Simulation summary

Formula, Method, Remark, Result
strontium oxide (100) [Fm-3m] grown on SrMg2N2(10-11) [P-3m1], r2SCAN+rVV10, -, ideal work of separation (W_sep) 1.19 J m⁻²; shortest interfacial contact distance 2.07 Å; dipole potential step across the interface -0.788 eV
cobalt(II) oxide (100) [Fm-3m]/nickel oxide (100) [Fm-3m] interface, r2SCAN+rVV10 with HSE06 band edges, -, VBM of CoO relative to NiO 0.582 eV; CBM of CoO relative to NiO -0.432 eV
rhodium in contact with zinc selenide (001), r2SCAN with HSE06 band edges, this method failed a lab check: a barrier's change between two contacts on one III–V crystal; this method failed a lab check: a barrier's change between two nitrides or other such compounds on Si or Ge, φ_Bn 1.70 eV; φ_Bp 0.593 eV
Ba5Sb4(001) [Cmce]/Rb2CaH4(001) [I4/mmm] interface, r2SCAN+rVV10 with HSE06 band edges, -, VBM of Ba5Sb4 relative to Rb2CaH4 2.59 eV; CBM of Ba5Sb4 relative to Rb2CaH4 -1.12 eV